{"compound": "otherwise hydrogen-covered silicon (001)-(2×1) surface with SB steps in the rebonded configuration", "system": "reaction GeH3CH3(g) → GeH2CH3* + H* (dissociative adsorption) at two neighbouring rebonded atoms at a step's foot (bare Si and bare Si), 4.73 nm² supercell", "method": "transition-state theory on HSE06-D3(BJ)//r²SCAN+rVV10", "remark": "r2SCAN+rVV10 missed its lab check on barriers", "log10(k/s⁻¹) from the adsorbed state at 800 °C": 11.7, "log10(k/s⁻¹) from the adsorbed state at 1000 °C": 11.8}
{"compound": "the reaction MoNF4* → MoF4* + N* on Mo/N-terminated β-Mo2N(001)", "method": "optB88-vdW//rev-vdW-DF2", "remark": "this method puts whole depositions too far uphill", "surface reaction energy ΔE, each adsorbate in its own cell [eV]": -0.35}
{"compound": "substrate-free ZrO2 film with a thickness of 8 cation layers, cut parallel to the (011) plane of the polar Pca21 crystal", "system": "c as the polar axis, uptake of 2 H2O per surface plus transfer of 1 H⁺ from the positive to the negative surface, cell area 38 Å²", "method": "LDA on r²SCAN+rVV10 geometries", "remark": "not checked against measurements; rough, as the bare film leaves this phase", "ΔE per cell for H2O uptake by the bare film (ΔE < 0 is favorable) [eV]": -6.085}
{"compound": "amorphous Si3N4 with 4.3 NH2 and 4.3 NH per nm²", "system": "reaction N-H* + HfCp(NMe2)3 → N-Hf(C5H5)(NMe2)2* + HNMe2 (HfCp(NMe2)3 = (cyclopentadienyl)tris(dimethylamido)hafnium) at a full inhibitor layer of butanal (bound by butanal → C4H8O*; 0.9 per nm²), 1.16 nm² cell, gas at 10 Pa", "method": "transition-state theory on rev-vdW-DF2//r²SCAN+rVV10", "remark": "not checked against measurements; its edge-sharing tetrahedra may be unusually reactive; one patch of a glass that a learned potential made; the slab has a lower form; with estimated vibrations", "Arrhenius activation energy of the surface reaction starting from the adsorbed state at 250 °C [eV]": 0.70, "log10 of the forward rate constant from the adsorbed state (s⁻¹) at 250 °C": 4.3, "log10(k_rev/s⁻¹) at 250 °C": 10.2, "log10 of the reaction probability at 250 °C": -6.4}
{"compound": "amorphous Ga-Zn oxide (Ga:Zn = 1:2)", "system": "O atom (bonded to 1 Ga and 2 Zn; to 1 Ga and 3 Zn without the defect; 2.85 Å from the defect) at an O vacancy (charge +2; the missing O was bonded to 1 Ga and 2 Zn; nearest metals Zn at 2.5 Å, Zn at 2.5 Å, Ga at 2.9 Å, Ga at 3.1 Å and Ga at 3.4 Å)", "method": "r²SCAN", "remark": "not checked against measurements; a learned potential made the glass; includes a lasting rearrangement of the glass; without the cell's charged background, about 0.2 eV higher per unit of positive charge; with the core hole its sign may differ", "initial-state oxygen 1s core-electron binding energy minus its mean value in the film without defects [eV]": 0.26, "initial-state O 1s core-level binding energy shift relative to the same atom in the defect-free structure [eV]": 0.25}
{"compound": "initially bare CoSi2(111), ending in a Si-Co-Si trilayer, after adsorbing 3.6 F per nm²", "system": "1.10 nm² cell", "method": "rev-vdW-DF2//r²SCAN+rVV10", "E_vac − E_F [eV]": 5.89, "work function shift with respect to the unmodified surface [eV]": 0.60}
{"compound": "organosilicate glass (SiCOH) with CH3/Si = 2/3 (Si27C18O45H54 model)", "system": "one H2 molecule, at the bottleneck of one simulation cell, within a ring of 11 Si and 11 O, centered 1.8 Å from the nearest atom of the unperturbed glass, shortest contact H···O 2.29 Å", "method": "rev-vdW-DF2 on r²SCAN+rVV10 geometries", "remark": "not checked against measurements; the glass is a bond-switching model; the top is approximate, as no saddle converged", "activation energy for permeation, from the gas phase to the top of the easiest path through the glass [eV]": 0.34, "percolation barrier for diffusion through the glass, measured from the deepest site [eV]": 0.46}
{"compound": "the aqueous cleavage of the Si-N bond of Si(NHSiH3)(NH2)2-NHSiH3 (a cluster model of silicon nitride) by HF", "system": "3 further explicit waters, etchant at 1 mol/L, associative path", "method": "B3LYP-D4/C-PCM", "remark": "this method missed its lab check; probably overstates the barrier, as another protonated group would leave first; ωB97M-V's Si-N barriers are far below those from measured etch rates", "free energy difference at 25 °C between the two points that fix the ωB97M-V barrier (upper minus lower) [kJ/mol]": 58.5}
{"compound": "*CH3CH2CH2C → *CH3CH2CHC + *H on the N/Ti-terminated TiN(100) facet", "method": "RPBE//rev-vdW-DF2", "activation energy (E_a) relative to the adsorbed reactant state [eV]": 1.02}
{"compound": "bare Ir(111) slab", "system": "S atom (bonded to H and C, and to Ir of the surface) of intact adsorbed BuSH, adsorption density 0.98 nm⁻²", "method": "r²SCAN+rVV10", "d(S–H) [Å]": 1.35, "d(S–C) [Å]": 1.84, "interatomic distance of the S-Ir bond (adsorbate to substrate) [Å]": 2.31, "vertical position with respect to the top non-H surface atom prior to adsorption [Å]": 2.4}
{"compound": "gas-phase reaction Cu3I3 → 3 CuI", "method": "CCSD(T)//PBE0-D3(BJ)", "remark": "not checked against measurements", "298 K dissociation enthalpy [kJ/mol]": 560.9}
{"compound": "amorphous InGaZnO_x (In/Ga/Zn molar ratio 5/1/3)", "system": "O atom (of a hydroxyl; neighbours Zn at 2.04 Å (which has 4 O), Zn at 2.11 Å (4 O), In at 2.30 Å (5 O); H at 0.991 Å; 0.99 Å from the defect) at an O vacancy holding two H (charge +2; as one H on metal and a hydroxyl; the missing O was bonded to 2 In and 1 Zn; nearest metals In at 2.0 Å, In at 2.1 Å, Zn at 2.3 Å, In at 3.2 Å and Zn at 3.3 Å)", "method": "LAK ΔSCF on r²SCAN geometries", "remark": "a learned potential made the glass; without the cell's charged background, about 0.2 eV higher per unit of positive charge", "O 1s chemical shift in binding energy, referenced to the average of all O sites in the defect-free film [eV]": 1.60}
{"compound": "exchange reaction B(CH3)3(g) + AlCl3(g) → BCl(CH3)2(g) + Al(CH3)Cl2(g)", "method": "PBE0-D3(BJ)//ωB97X-D3(BJ)", "remark": "not checked against measurements; the saddle lies below the separated products", "enthalpy of the singlet transition state relative to the separated reactants at 298 K [kJ/mol]": 12.6}
{"compound": "hydroxylated α-cristobalite SiO2(101) with 4.9 single silanols per nm²", "system": "reaction O-AlCl2* + H2O → O-AlCl(OH)* + HCl (co-reactant's ligand exchange; following O-H* + AlCl3 → O-AlCl2* + HCl; the grafted Al is bonded to one O and one OH of the surface), 1.63 nm² supercell", "method": "transition-state theory on rev-vdW-DF2//r²SCAN+rVV10", "remark": "r2SCAN+rVV10 missed its lab check on barriers; a higher saddle may lie on the way; the products lie above the transition state", "log10(k/s⁻¹) from the adsorbed state at 400 °C": 4.2}
{"compound": "a free-standing (112) film of 8 cation layers cut from tetragonal (P42/nmc) HfO2", "system": "indexed on a 3.6 × 3.6 × 5.2 Å cell, with 2 H2O taken up on each face per 36 Å² cell", "method": "r²SCAN+rVV10", "remark": "not checked against measurements; it may have no barrier to the lower form; only metastable", "average metal–H2O bond length of surface μ_1-H2O [Å]": 2.23, "average net charge from Bader analysis of surface H2O coordinated to 1 metal center [e]": 0.03}
{"compound": "amorphous InGaZnO_x (In/Ga/Zn molar ratio 3/1/1)", "system": "O atom (neighbours In at 2.14 Å (which has 5 O), In at 2.22 Å (5 O), In at 2.32 Å (4 O), In at 2.33 Å (6 O); 2.74 Å from the defect) at an O vacancy (charge +1; the missing O was bonded to 1 In and 3 Zn; nearest metals In at 2.1 Å, Zn at 2.2 Å, Zn at 2.5 Å, Zn at 2.7 Å and Zn at 3.3 Å)", "method": "r²SCAN", "remark": "not checked against measurements; a learned potential made the glass; it may ionize in a larger cell; this form is never the stable one in HSE06", "¹⁷O isotropic hfcc [MHz]": -107, "¹⁷O HFC tensor principal value of least magnitude [MHz]": -100, "¹⁷O hyperfine principal value (intermediate in magnitude) [MHz]": -100, "principal value of A(¹⁷O) with the largest magnitude [MHz]": -122}
{"compound": "antiparallel bilayer of WS2 in AbA BaB stacking", "system": "stacking written from the bottom layer up, anion sites capitalized", "method": "rev-vdW-DF2", "remark": "not checked against measurements", "valence band edge referenced to the upper vacuum level [eV]": -5.568, "CBM energy referenced to the top-surface vacuum level [eV]": -4.166}
{"compound": "gas-phase dissociation AlCl3(NHMe2) → AlCl2(NHMe2) + Cl", "method": "r²SCAN-D4//ωB97X-D3(BJ)", "remark": "not checked against measurements", "BDE at 0 K [eV]": 5.29}
{"compound": "Si(CH3)3(N(CH3)2)(ads) on Mo(110)", "method": "rev-vdW-DF2", "smallest bond length between N of the adsorbate and Mo of the surface [Å]": 2.43, "intramolecular C–N bond length of the adsorbed species [Å]": 1.49, "intramolecular N–Si bond length of the adsorbed species [Å]": 1.84, "d_max(Si-C) within the adsorbate [Å]": 1.89}
{"compound": "amorphous InGaZnO_x (In/Ga/Zn molar ratio 2/1/2)", "system": "Zn atom (bonded to 4 O; 3.02 Å from the defect) at an O vacancy holding two H (charge 0; as two H on metals; the missing O was bonded to 2 In and 2 Zn; nearest metals In at 2.2 Å, In at 2.2 Å, Zn at 2.6 Å, Zn at 3.1 Å and In at 3.7 Å)", "method": "r²SCAN", "remark": "such values missed their lab check; a learned potential made the glass", "⁶⁷Zn NMR quadrupolar coupling parameter C_Q [MHz]": -22.3, "quadrupolar asymmetry": 0.17}
{"compound": "OSG (SiCOH) with one methyl group per Si atom (modeled as Si22C22O33H66)", "system": "one CO2 molecule, single-cell bottleneck, center-to-nearest-atom distance 1.25 Å in the pristine glass, closest approach 2.51 Å between O and H", "method": "PBE0-D3(BJ) on r²SCAN+rVV10 geometries", "remark": "not checked against measurements; the glass is a bond-switching model; the gas only turns or shifts at the saddle; one of the path's saddles is unconfirmed, so the barrier may be too low", "activation energy for permeation, from the gas phase to the top of the easiest path through the glass [eV]": 0.10, "percolation barrier for diffusion through the glass, measured from the deepest site [eV]": 0.44}
{"compound": "gaseous TiMeCl2", "system": "name: dichloro(methyl)titanium", "method": "binary-encounter-Bethe (BEB) theory on Hartree-Fock orbitals with an ωB97M-V threshold", "remark": "not checked against measurements; Hartree-Fock's electronic state may differ from DFT's", "total electron-impact ionization cross section at 70 eV [Å²]": 12.3, "total electron-impact ionization cross section at 100 eV [Å²]": 11.9, "total electron-impact ionization cross section at 200 eV [Å²]": 9.43, "total electron-impact ionization cross section at 500 eV [Å²]": 5.52, "total electron-impact ionization cross section at 1000 eV [Å²]": 3.34}
{"compound": "gaseous SiI(OMe)", "system": "name: iodo(methoxo)silicon", "method": "binary-encounter-Bethe (BEB) theory on Hartree-Fock orbitals with an ωB97M-V threshold", "remark": "not checked against measurements", "total electron-impact ionization cross section at 10 eV [Å²]": 0.250, "total electron-impact ionization cross section at 12 eV [Å²]": 1.44, "total electron-impact ionization cross section at 15 eV [Å²]": 3.33, "total electron-impact ionization cross section at 20 eV [Å²]": 6.20, "total electron-impact ionization cross section at 30 eV [Å²]": 9.86, "total electron-impact ionization cross section at 50 eV [Å²]": 12.3}
{"compound": "amorphous InGaZnO_x (In/Ga/Zn molar ratio 3/1/2)", "system": "Zn atom (bonded to 4 O; to 5 O without the defect; 2.63 Å from the defect) at an O vacancy (charge +2; the missing O was bonded to 1 In, 1 Ga and 2 Zn; nearest metals Zn at 2.6 Å, Zn at 2.9 Å, Ga at 3.1 Å, In at 3.1 Å and In at 3.4 Å)", "method": "HSE06 on r²SCAN geometries", "remark": "such values missed their lab check; a learned potential made the glass; includes a lasting rearrangement of the glass", "⁶⁷Zn NMR quadrupolar coupling parameter C_Q [MHz]": 15.6}
{"compound": "gaseous LaCl", "method": "PBE0-D3(BJ)", "remark": "a ground state's spin is unsure", "singlet → triplet spin-state energy ΔE [kJ/mol]": -1.2}
{"compound": "V_O near the SiO2/Si(001) interface", "system": "0.0 Å into the Si from interface 1, total charge 0, reaction: Si-Si + H2O → Si-OH + H-Si", "method": "RPBE + transition-state theory with a kT/h prefactor", "remark": "one path at one site in one model; may include a change elsewhere in the stack; an end point may not be fully relaxed; not checked against measurements", "log10 of the ZPE-corrected forward rate constant in s⁻¹ at 125 °C": -11.7, "log10 of the ZPE-corrected forward rate constant in s⁻¹ at 400 °C": -1.4, "log10(k_rev/s⁻¹) with zero-point energy correction at 125 °C": -13.1, "log10(k_rev/s⁻¹) with zero-point energy correction at 400 °C": -2.3}
{"compound": "N-doped amorphous In-Zn-O (one N_O, In:Zn = 1:2)", "system": "at an O site with original Zn–O bond lengths of 1.88, 1.92, 1.94 and 2.12 Å", "method": "DD-PBE0", "remark": "a learned potential made the glass; not checked against measurements, and a related check on crystals missed; a single hole may be bound too weakly; one site in one model", "(+1/0) defect level below the bottom of the conduction band [eV]": 0.86, "(0/−1) defect level below the bottom of the conduction band [eV]": 0.55, "(+1/0) defect level above the top of the valence band [eV]": 1.81, "(0/−1) defect level above the top of the valence band [eV]": 2.12}
{"compound": "zinc-blende SiGe", "system": "C replacing Si complexed with a Si vacancy, atomically ordered alloy, net magnetization 0 μB/cell (q = 0), 1 μB/cell (q = -1)", "method": "HSE06", "remark": "the same atoms are lower as another defect; the spin is unsure; such values missed their lab check", "PL FWHM (0 K, electron capture, initial charge 0) [eV]": 0.07}
{"compound": "the reaction CH3F* → CH3* + F* on Rh(211)", "method": "rev-vdW-DF2", "remark": "this method missed its lab check", "activation energy (E_a) relative to the adsorbed reactant state [eV]": 0.96, "transition-state energy relative to the gas-phase reactant [eV]": 0.61}
{"compound": "Rh(C2H5)(PF3)2 adsorbed on Al/Rh-terminated RhAl(110)", "method": "RPBE//rev-vdW-DF2", "remark": "the same calculation in rev-vdW-DF2 missed its lab check", "formation energy E_f with respect to solid rhodium and gaseous CH4, HF, PH3 and H2 [eV]": -1.19}
{"compound": "reaction Mo((CH3)3CN)(N(CH3)2)2* → Mo((CH3)3CN)(N(CH3)2)* + N(CH3)2* on Si-terminated Mo3Si(110)", "method": "harmonic transition-state theory on RPBE//rev-vdW-DF2", "log10(k_f/s⁻¹) at 200 °C": 7.3, "log10(k_f/s⁻¹) at 300 °C": 8.3, "log10(k_f/s⁻¹) at 400 °C": 9.0, "log10(k_rev/s⁻¹) at 300 °C, per site at unit coverages": 2.9}
{"compound": "amorphous Ta2O5 surface with an OH density of 4.7 nm⁻²", "system": "reaction O-H* + Ru(EtCp)2 → O-Ru(EtCp)* + EtCpH (Ru(EtCp)2 = bis(ethylcyclopentadienyl)ruthenium) at a full inhibitor layer of acetylacetone (enol) (bound by Hacac + OH* → C5H7O2* + H2O; 3.1 per nm²), less one molecule per cell,, surface cell area 1.27 nm²", "method": "r²SCAN+rVV10", "remark": "one patch of a glass that a learned potential made; the slab has a lower form", "reacting H-C distance at the transition state [Å]": 1.37, "reacting Ru-O distance at the transition state [Å]": 2.30, "reacting O-H distance at the transition state [Å]": 1.22, "d(Ru–C)_TS, shortest of 5 reacting pairs [Å]": 2.21, "d(Ru–C)_TS, longest of 5 reacting pairs [Å]": 2.97}